Within r2SCAN+U, Ge2VO6 (space group P4_2/mnm) is found to have an E_form of -2.1 eV per atom.

ordered Ge0.5Si0.5O2 (space group I-4) was studied in HSE06, where its E_form equals -2.3 eV per atom.